First-principles data

InGaZnO4 (amorphous, low density, 5.24 g/cm³), Ga atom (bonded to 4 O at 1.81 to 1.88 Å), defect-free, melt-quenched sample 2 / HSE06 on r2SCAN geometries (remark: such values missed their lab check; a learned potential made the glass) / C_Q(⁷¹Ga): 13.9 MHz
amorphous In-Ga-Zn oxide (In:Ga:Zn = 4:2:3), Ga atom (bonded to 4 O; 3.58 Å from the defect) at interstitial H (charge +1; as a hydroxyl; nearest metals Zn at 2.5 Å, Zn at 2.7 Å, Zn at 2.8 Å, In at 2.9 Å and Ga at 3.6 Å) / LAK on r2SCAN geometries (remark: such values missed their lab check; a learned potential made the glass) / C_Q(⁷¹Ga): 15.9 MHz
amorphous In-Ga-Zn oxide (In:Ga:Zn = 4:1:1), Ga atom (bonded to 6 O at 1.90 to 2.11 Å), defect-free, quenched sample 3 / r2SCAN (remark: such values missed their lab check; a learned potential made the glass) / C_Q(⁷¹Ga): -7.7 MHz / quadrupolar asymmetry: 0.68
amorphous indium gallium zinc oxide with an atomic ratio of In:Ga:Zn = 1:4:1, Ga atom (bonded to 5 O at 1.84 to 2.04 Å), defect-free, melt-quenched sample 1 / LAK on r2SCAN geometries (remark: such values missed their lab check; a learned potential made the glass) / C_Q(⁷¹Ga): 24.3 MHz
amorphous indium gallium zinc oxide with an atomic ratio of In:Ga:Zn = 1:2:1, Ga atom (bonded to 5 O; to 4 O without the defect; 1.94 Å from the defect) at an O vacancy (charge +2; the missing O was bonded to 1 In and 2 Ga; nearest metals In at 1.8 Å, Ga at 1.9 Å, Ga at 2.2 Å, Ga at 3.5 Å and Zn at 3.7 Å) / LAK on r2SCAN geometries (remark: such values missed their lab check; a learned potential made the glass; includes a lasting rearrangement of the glass) / C_Q(⁷¹Ga): 19.8 MHz
amorphous GaZnO_x (Ga/Zn = 1/2), Ga atom (bonded to 4 O; 3.26 Å from the defect) at interstitial H (charge -1; as a hydroxyl; nearest metals Zn at 2.3 Å, Zn at 2.4 Å, Ga at 2.6 Å, Ga at 2.6 Å and Ga at 2.9 Å) / LAK on r2SCAN geometries (remark: such values missed their lab check; a learned potential made the glass; metals trap two of the electrons, and in HSE06 such forms are almost never as stable as charge +1) / C_Q(⁷¹Ga): 8.3 MHz
amorphous indium gallium zinc oxide with an atomic ratio of In:Ga:Zn = 2:2:1, Ga atom (bonded to 5 O at 1.88 to 2.02 Å), defect-free, melt-quenched sample 7 / LAK on r2SCAN geometries (remark: such values missed their lab check; a learned potential made the glass) / C_Q(⁷¹Ga): 7.7 MHz
amorphous indium gallium zinc oxide with an atomic ratio of In:Ga:Zn = 1:1:4, Ga atom (bonded to 4 O at 1.82 to 1.87 Å), defect-free, melt-quenched sample 1 / HSE06 on r2SCAN geometries (remark: such values missed their lab check; a learned potential made the glass) / C_Q(⁷¹Ga): -9.9 MHz
amorphous indium gallium zinc oxide with an atomic ratio of In:Ga:Zn = 2:1:2, Ga atom (with a share of the trapped electrons; neighbours O at 1.88, 1.90 and 1.92 Å; nearest metal In at 2.59 Å; 2.57 Å from the defect) at an O vacancy holding one H (charge -1; as H on metal; the missing O was bonded to 2 Ga and 1 Zn; nearest metals Zn at 1.7 Å, Ga at 1.8 Å, Ga at 2.6 Å, Zn at 2.9 Å and In at 3.2 Å) / LAK on r2SCAN geometries (remark: such values missed their lab check; a learned potential made the glass; it may ionize in a larger cell; metals trap two of the electrons, and in HSE06 such forms are almost never as stable as charge +1; includes a lasting rearrangement of the glass) / C_Q(⁷¹Ga): -20.5 MHz / quadrupolar asymmetry: 0.53
amorphous indium gallium zinc oxide with an atomic ratio of In:Ga:Zn = 1:3:2, Ga atom (bonded to 4 O at 1.82 to 1.89 Å), defect-free, melt-quenched sample 3 / r2SCAN (remark: such values missed their lab check; a learned potential made the glass) / C_Q(⁷¹Ga): -17.5 MHz / quadrupolar asymmetry: 0.82
amorphous indium gallium zinc oxide with an atomic ratio of In:Ga:Zn = 2:3:1, Ga atom (bonded to 4 O at 1.89 Å), defect-free, melt-quenched sample 1 / LAK on r2SCAN geometries (remark: such values missed their lab check; a learned potential made the glass) / C_Q(⁷¹Ga): -20.9 MHz
Ga2O3 (amorphous), Ga atom (bonded to 5 O; 3.20 Å from the defect) at an O vacancy holding two H (charge 0; as two H on metals; the missing O was bonded to 3 Ga; nearest metals Ga at 1.7 Å, Ga at 1.9 Å, Ga at 2.1 Å, Ga at 2.9 Å and Ga at 3.2 Å) / LAK on r2SCAN geometries (remark: such values missed their lab check; a learned potential made the glass; the sign means little, as η is near 1) / C_Q(⁷¹Ga): -8.5 MHz
amorphous GaZnO_x (Ga/Zn = 5/1), Ga atom (bonded to 4 O at 1.82 to 1.89 Å), defect-free, melt-quenched sample 1 / r2SCAN (remark: such values missed their lab check; a learned potential made the glass) / C_Q(⁷¹Ga): -16.6 MHz / quadrupolar asymmetry: 0.81
amorphous InGaO_x (In/Ga = 1/2), Ga atom (bonded to 5 O; 3.84 Å from the defect) at an O vacancy (charge 0; the missing O was bonded to 1 In and 2 Ga; nearest metals Ga at 1.6 Å, Ga at 1.7 Å, In at 2.2 Å, In at 3.3 Å and Ga at 3.5 Å) / r2SCAN (remark: such values missed their lab check; a learned potential made the glass) / C_Q(⁷¹Ga): 18.4 MHz / quadrupolar asymmetry: 0.48
amorphous indium gallium zinc oxide with an atomic ratio of In:Ga:Zn = 2:1:1, Ga atom (bonded to 4 O; 2.35 Å from the defect) at interstitial H (charge +1; as a hydroxyl; nearest metals Zn at 2.2 Å, Ga at 2.4 Å, Zn at 2.4 Å, In at 2.6 Å and In at 2.8 Å) / r2SCAN (remark: such values missed their lab check; a learned potential made the glass) / C_Q(⁷¹Ga): 16.7 MHz / quadrupolar asymmetry: 0.47
amorphous indium gallium zinc oxide with an atomic ratio of In:Ga:Zn = 5:1:6, Ga atom (bonded to 4 O; 3.73 Å from the defect) at interstitial H (charge -1; as H on metal; nearest metals Zn at 1.6 Å, In at 2.0 Å, Zn at 3.0 Å, Ga at 3.1 Å and Zn at 3.2 Å) / r2SCAN (remark: such values missed their lab check; a learned potential made the glass; usually not the lowest form at this charge) / C_Q(⁷¹Ga): 22.4 MHz / quadrupolar asymmetry: 0.38
amorphous InGaO_x (In/Ga = 1/1), Ga atom (neighbours O at 1.82, 1.88, 1.94, 2.00 and 2.01 Å; nearest metal Ga at 2.99 Å; 2.38 Å from the defect) at interstitial H (charge +1; as a hydroxyl; nearest metals Ga at 2.4 Å, Ga at 2.5 Å, In at 2.5 Å, In at 2.6 Å and Ga at 3.1 Å) / r2SCAN (remark: such values missed their lab check; a learned potential made the glass) / C_Q(⁷¹Ga): -17.6 MHz / quadrupolar asymmetry: 0.48
amorphous InGaO_x (In/Ga = 1/5), Ga atom (bonded to 4 O at 1.86 to 1.91 Å), defect-free, melt-quenched sample 1 / r2SCAN (remark: such values missed their lab check; a learned potential made the glass) / C_Q(⁷¹Ga): 12.3 MHz / quadrupolar asymmetry: 0.06
amorphous indium gallium zinc oxide with an atomic ratio of In:Ga:Zn = 3:1:1, Ga atom (bonded to 4 O at 1.81 to 1.87 Å) (the higher in coupling of 2 such), defect-free, melt-quenched sample 3 / HSE06 on r2SCAN geometries (remark: such values missed their lab check; a learned potential made the glass) / C_Q(⁷¹Ga): 13.2 MHz
amorphous indium gallium zinc oxide with an atomic ratio of In:Ga:Zn = 1:3:6, Ga atom (bonded to 5 O; 2.33 Å from the defect) at interstitial H (charge +1; as a hydroxyl; nearest metals Ga at 2.3 Å, Zn at 2.5 Å, In at 2.6 Å, In at 2.9 Å and Ga at 2.9 Å) / HSE06 on r2SCAN geometries (remark: such values missed their lab check; a learned potential made the glass) / C_Q(⁷¹Ga): 15.0 MHz
amorphous Ga-Zn oxide (Ga:Zn = 1:1), Ga atom (bonded to 4 O; 2.68 Å from the defect) at an O vacancy holding one H (charge +1; as H on metal; the missing O was bonded to 3 Ga; nearest metals Ga at 1.7 Å, Ga at 2.0 Å, Ga at 2.7 Å, Zn at 3.2 Å and Zn at 3.2 Å) / r2SCAN (remark: such values missed their lab check; a learned potential made the glass) / C_Q(⁷¹Ga): 20.6 MHz / quadrupolar asymmetry: 0.45